Calculated properties

formula, space group, system, method, remark, result
GeN₂OTi, "Cc, #9", "(010) surface, 6.0 Å thick", HSE06 hybrid DFT, -, average distance from each atom to its closest neighbor 1.760 angstrom; slab thickness d between the centres of the outermost atoms 5.589 angstrom; smallest interatomic separation 1.720 angstrom
hexagonal B₂Ta, -, "point defect Au_Ta, 1-in-24 replacement", optB88-vdW, doubtful: it includes the strain energy of another functional's geometry, ΔE_sub 5.06 eV
BaMgZnGa2, I-4m2, "Al substituting for Ga, 10% Al", r2SCAN meta-GGA, -, mean density of states in a window of roughly ±0.4 eV centred on EF 0.452 states/eV per atom
BaHfSe₃, "Cmcm, #63", "(010) surface, 10.7 Å thick", DFT (PBEsol), -, ionisation energy 4.55 eV